Computed values

Compound; Symmetry; Case; Functional; Result
FePtCu2; P4mm; -; rMS-RPBEl; "D(E) averaged from about 0.4 eV below to about 0.4 eV above EF 0.557 states/eV per atom; electron spin polarization in an energy window around EF -36.48 %; maximum spin magnetic moment on a single atom 2.951 μ_B"
Y2PtSi; Amm2; -; AM05; D(E) averaged from about 0.4 eV below to about 0.4 eV above EF 0.660 states/eV per atom
Y3Pt2Zn9; C2/m; neutral Y vacancy (next to 4 Pt and 12 Zn), 28-atom cell; HSE06; D(E) averaged from about 0.4 eV below to about 0.4 eV above EF 0.401 states/eV per atom
Ca2TaPt3Si4; P-4m2; -; r²SCAN+rVV10+SOC; D(E) averaged from about 0.4 eV below to about 0.4 eV above EF 0.375 states/eV per atom
Sc5Ge2Te2; Cmce; Si_Ge center, 1 in 8; PBEsol; D(E) averaged from about 0.4 eV below to about 0.4 eV above EF 0.806 states/eV per atom
La2Pd4NiSb3; P-4m2; -; r²SCAN-L; D(E) averaged from about 0.4 eV below to about 0.4 eV above EF 0.791 states/eV per atom
Hf4SeS; P-6m2; Mo substituting for Hf (3-fold site), 1 in 16; HSE06; D(E) averaged from about 0.4 eV below to about 0.4 eV above EF 0.393 states/eV per atom
Y3Sc3P2As3Sb; Cm; -; WC; D(E) averaged from about 0.4 eV below to about 0.4 eV above EF 0.151 states/eV per atom
Ag3Cu2InSn2; Pm; Au_Ag center (next to 2 Ag, 4 Cu, 2 In and 3 Sn), 1 in 12; r²SCAN+D3(BJ)-ATM+SOC; D(E) averaged from about 0.4 eV below to about 0.4 eV above EF 0.308 states/eV per atom
LaCu4Al8; Immm; Al_i⁰ center, 26-atom cell; SCAN+rVV10; D(E) averaged from about 0.4 eV below to about 0.4 eV above EF 0.340 states/eV per atom
Ru2CoNi2Al3; R3m; Ru_Al⁰ center (site 2 of 3), 32-atom cell; N12; "D(E) averaged from about 0.4 eV below to about 0.4 eV above EF 0.886 states/eV per atom; electron spin polarization in an energy window around EF -28.27 %; net spin magnetization integrated over the cell 10.91 μ_B; maximum spin magnetic moment on a single atom 1.608 μ_B"
Ti4Cu2O; Fd-3m; In substituting for Cu, 1 in 8; TM; "D(E) averaged from about 0.4 eV below to about 0.4 eV above EF 0.863 states/eV per atom; electron spin polarization in an energy window around EF -6.06 %; net spin magnetization integrated over the cell 2.399 μ_B; maximum spin magnetic moment on a single atom 0.291 μ_B"